First-principles data

| Compound | System | Theory | Height gained by the chlorine atom after 107.48 fs [Å] |
|---|---|---|---|
| initially bare TiN(111), ending in Ti, then modified (N replaced by 3 Cl: 3.2 per nm²) | recoil ejection of Cl from the surface, kick along the outward normal to the Cl atom, which has 3 Cl-Ti bonds to the surface and is outermost, 0.93 nm² cell at 0 K, one trajectory after a recoil of 5.047 eV | r2SCAN molecular dynamics | 3.52 |